First-principles data

hexagonal Ni2SbTe2 (space group P63/mmc) / r²SCAN+rVV10 / formation enthalpy -0.28 eV/atom
cubic LuRu (space group Pm-3m) / r2SCAN / formation enthalpy -0.45 eV/atom
CdUO4 (space group R-3m) / r²SCAN+U / formation enthalpy -2.60 eV/atom
monoclinic Ac2MgZrO6 (space group P21/m) / r2SCAN / formation enthalpy -3.57 eV/atom
trigonal Na3BaYbN (space group P3m1) / r2SCAN / formation enthalpy -0.38 eV/atom
Li5P (space group R3m) / r2SCAN / formation enthalpy -0.45 eV/atom
SrAg2Tl (space group Cmcm) / r2SCAN / formation enthalpy -0.22 eV/atom
coesite (silicon dioxide) (space group C2/c) / r2SCAN / formation enthalpy -3.01 eV/atom; vs observed: formation enthalpy = -216.4 kcal/mol (coesite)
trigonal TeS (space group P3221) / r²SCAN+D4 / formation enthalpy 0.05 eV/atom
tetragonal PtMoTe (space group P4/nmm) / r²SCAN+rVV10 / formation enthalpy 0.03 eV/atom
orthorhombic Mg2ZnWN4 (space group Pmn21) / PBEsol / formation enthalpy -0.73 eV/atom
trigonal Nb6CO2 (space group P-31m) / r2SCAN / formation enthalpy -1.10 eV/atom
cubic ThPt (space group Pm-3m) / r2SCAN / formation enthalpy -1.02 eV/atom
tetragonal Mg2AsBr (space group I-42d) / HSE06+D3 / formation enthalpy -0.87 eV/atom
Hf2Ge2Te5Se (space group P3m1) / r²SCAN+rVV10 / formation enthalpy -0.69 eV/atom
orthorhombic TlMgVO4 (space group Pnma) / r²SCAN+rVV10 / formation enthalpy -2.31 eV/atom
cubic TmNi4In (space group F-43m) / r2SCAN / formation enthalpy -0.41 eV/atom
cubic Ca2IrH6 (space group Fm-3m) / PBEsol / formation enthalpy -0.65 eV/atom
hexagonal Zr6MoPb2 (space group P-62m) / PBE / formation enthalpy -0.15 eV/atom
Ni2PdCd2Zn (space group P4/mmm) / r2SCAN / formation enthalpy -0.20 eV/atom
Zr2Tc3Co (space group R-3m) / r2SCAN / formation enthalpy -0.33 eV/atom
K2ZrO3 (space group Cmc21) / r2SCAN / formation enthalpy -2.69 eV/atom
InOBr (space group Pmmn) / optB86b-vdW / formation enthalpy -1.33 eV/atom
monoclinic AlHS2 (space group P21) / r2SCAN / formation enthalpy -0.81 eV/atom